Calculated properties

Task: estimate the DD-RSH-CAM result for H on F's site in rutile MgF2 (P42/mnm).
Answer: H–F nearest-neighbour bond length for charge +2 1.07 Å, off-center displacement of H (charge state +2) 2.08 Å, H–Mg nearest-neighbour bond length for charge 0 1.99 Å and off-center displacement of H (charge state 0) 0.01 Å